Simulation summary

Within r2SCAN+rVV10, initially clean amorphous Al2O3 with 0.9 O atoms per nm² replaced by S (1.11 nm² supercell) (remark: one patch of a glass that a learned potential made) is found to have a mean net atomic charge (Bader) of added S with 2 Al neighbors of -1.54 e and a d_S-Al (avg.), added S bound to 2 Al of 2.213 Å.

Within r2SCAN+rVV10, AlN(0001), with OH on three in four of the top Al atoms and H2O on the rest, after adsorbing 4.0 HCl per nm² (1.00 nm² cell) (remark: a rebuilt layer, which a real surface needn't reach; the polar slab has an unscreened field; the starting surface has a lower form) is found to have a mean net atomic charge (Bader) of added H with 1 N neighbors of 0.41 e and a d_H-N (avg.), added H bound to 1 N of 1.029 Å.

diamond(100)-(2×1) with each dimer atom capped by one H, plus 1.0 nm⁻² adsorbed HF (1.01 nm² supercell) was studied in r2SCAN+rVV10 (remark: a rebuilt layer, which a real surface needn't reach), where its mean net atomic charge (Bader) of added H with 1 C neighbors equals 0.00 e and its d_H-C (avg.), added H bound to 1 C equals 1.073 Å.